Calculated properties

Ba$_{2}$Sr$_{2}$As$_{2}$O (I4/mmm) | TASK | computed minimum direct band gap: 1.667 eV
KCl3 (R-3m) | HSE06 | highest Γ-point phonon frequency of the simulation cell: 285.8 cm⁻¹
rubidium copper sulfide (RbCu$_{4}$S$_{3}$) (P4/mmm) | optB88-vdW | volume: 18.2 Å³ per atom
In2B3AsBi4 (R3m) | MACE-MPA-0 (machine-learned potential) | formation energy per atom: 0.47 eV/atom
BaNiPF (P4/nmm) | PBEsol+DMFT | long-time d-shell moment in the paramagnet (maximum over sites): 0.037 μB | largest instantaneous d-electron local moment: 0.916 μB | quasiparticle mass enhancement 1/Z: 1.114
Ir$_{2}$Pt intermetallic (I4/mmm) | r2SCAN | volume: 14.6 Å³ per atom
Pb3Zn2S2Se3 (R3m) | HSE06 | computed VBM–CBM gap: 1.20 eV
HfZrS$_{2}$Te$_{2}$ (Cm), +1% biaxial strain parallel to (100) | rVV10 (remark: without LO-TO splitting) | highest optical phonon frequency at Γ: 289 cm⁻¹
Sb2Te3 (Fdd2) | SevenNet-0 (machine-learned potential) | frequency of the lowest Γ-point optical mode (negative values denote imaginary frequencies): 11.75 cm⁻¹
YRu2GeSi (I4mm), +2% biaxial strain in the (001) plane | WC (remark: doubtful: the average over energy may be far from the value at the Fermi level itself, and can even change the other way) | average DOS within approximately ±0.2 eV of the Fermi level: 0.472 states/eV per atom
Ca2PdAuP2 (P-6m2) | r2SCAN (remark: doubtful: two programs disagree under PBEsol) | c-axis Drude plasma frequency: 0.191 eV | c-axis resistivity–mean free path product: 13290 10⁻¹⁶ Ω m²
ZnHgGe$_{2}$O$_{6}$ (R3) | r2SCAN (remark: without LO-TO splitting) | highest optical phonon frequency at Γ: 733 cm⁻¹
PbZn$_{4}$Se$_{2}$Te$_{3}$ (R3m) | rev-vdW-DF2 (remark: doubtful: it includes the strain energy of another functional's geometry) | formation energy per atom: -0.42 eV/atom
cadmium zinc oxide (CdZnO$_{2}$) (P-4m2) | PBEsol | shear modulus (VRH average): 24.75 GPa | Young's modulus E in the Hill approximation: 69.59 GPa | elastic constant C$_{11}$: 170.4 GPa | elastic constant C$_{12}$: 78.68 GPa | elastic constant C$_{13}$: 116.5 GPa | elastic constant C$_{33}$: 148.7 GPa
half-Heusler NbCoGe | DD-r²SCANH+SOC | computed VBM–CBM gap: 1.53 eV
Rh$_{2}$In$_{2}$Sn intermetallic (P-3m1) | LDA | average DOS within approximately ±0.2 eV of the Fermi level: 0.457 states/eV per atom